Q: What does PBE0@PBE give for trigonal Al3Ga2InN6 in P3m1 (-3% uniaxial strain along [0001], other dimensions held)?
A: The calculated minimum direct energy gap is 3.323 eV.

Task: estimate the DFT (r2SCAN) result for WRu3O8 in Pmmm (-0.5% biaxial strain in the (001) plane).
Answer: electronic density of states near the Fermi level (within about 0.4 eV) 0.664 states/eV per atom, strain energy 1.248 meV atom⁻¹ and average in-plane stress (σxx + σyy)/2 (tensile > 0) -3.349 GPa

Task: estimate the BLYP result for hexagonal AlC2V3 in P6_3/mmc.
Answer: calculated VBM–CBM gap 0.00 eV

Task: estimate the DFT-PBE result for hexagonal CoRh in P-6m2 (-1% biaxial strain in the (0001) plane).
Answer: volume per atom 12.7 Å^3/atom

Task: estimate the vdW-DF-cx result for rhombohedral CaSeTeZn in R3m.
Answer: volume per atom 31.5 Å^3/atom

Task: estimate the SCAN result for a freestanding sheet of AsCrS4 (remark: not the ground state).
Answer: maximum local spin moment 2.909 μB

Task: estimate the PBE+D3(BJ) result for trigonal Ga2SSe3Tl2 in P3m1 (at 1 GPa).
Answer: relative volume change -3.095 %

Task: estimate the DFT-PBEsol result for gamma-triphosphorus pentanitride (remark: without LO-TO splitting).
Answer: highest optical phonon frequency at Γ 1164 cm⁻¹